{"compound": "ruthenium silicide Ru3Si", "space_group": "Fm-3m, #225", "system": "fixed Fe3Si cell", "method": "LAK", "electronic density of states near the Fermi level (within about 0.2 eV) [states/eV per atom]": 1.166, "average Fermi velocity [10⁵ m/s]": 2.273}
{"compound": "MgZnAl", "space_group": "P-62m", "method": "r2SCAN meta-GGA", "electronic density of states near the Fermi level (within about 0.2 eV) [states/eV per atom]": 0.322}
{"compound": "zirconium gallium antimonide Zr2GaSb3", "space_group": "P-4m2, #115", "method": "optB88-vdW", "electronic density of states near the Fermi level (within about 0.2 eV) [states/eV per atom]": 0.389}
{"compound": "Hf3GeSn2", "space_group": "P3m1, #156", "method": "HSE06 hybrid DFT", "electronic density of states near the Fermi level (within about 0.2 eV) [states/eV per atom]": 0.488}
{"compound": "Mg-Y-Au-Hg compound MgYAu2Hg2", "space_group": "P-3m1, #164", "system": "fixed MgYAu2Zn2 cell", "method": "HSE06 hybrid DFT", "electronic density of states near the Fermi level (within about 0.2 eV) [states/eV per atom]": 0.362}
{"compound": "Mg-Pt-Cu compound MgPtCu4", "space_group": "F-43m, #216", "method": "HSEsol+SOC", "electronic density of states near the Fermi level (within about 0.2 eV) [states/eV per atom]": 0.264}
{"compound": "barium hafnium iron oxide Ba2HfFeO6", "space_group": "Fm-3m, #225", "method": "BEEF-vdW", "electronic density of states near the Fermi level (within about 0.2 eV) [states/eV per atom]": 0.191, "spin polarisation of the electronic states near the Fermi level [%]": 76.17, "maximum spin magnetic moment on a single atom [μ_B]": 3.326}
{"compound": "Ga2Al2N3P", "space_group": "P3m1, #156", "system": "fixed In2Al2N3P cell", "method": "HSE06 hybrid DFT", "electronic density of states near the Fermi level (within about 0.2 eV) [states/eV per atom]": 0.051}
{"compound": "WRuAg2", "space_group": "Ama2", "method": "HSE03+SOC", "electronic density of states near the Fermi level (within about 0.2 eV) [states/eV per atom]": 0.389}
{"compound": "HfAu2", "space_group": "P6/mmm", "system": "on the lattice of HfCu2", "method": "HISS", "electronic density of states near the Fermi level (within about 0.2 eV) [states/eV per atom]": 0.333, "average Fermi velocity [10⁵ m/s]": 7.454}
{"compound": "Sc-Hf-Zr compound ScHf3Zr2", "space_group": "P-62m, #189", "method": "HSE06 hybrid DFT", "electronic density of states near the Fermi level (within about 0.2 eV) [states/eV per atom]": 0.480}
{"compound": "zirconium niobium nitride Zr3NbN2", "space_group": "Amm2, #38", "method": "DFT (PBEsol)", "electronic density of states near the Fermi level (within about 0.2 eV) [states/eV per atom]": 0.423, "ħω_p (directional average) [eV]": 3.773, "mean ρ0 × λ over crystal directions [10⁻¹⁶ Ω m²]": 16.55}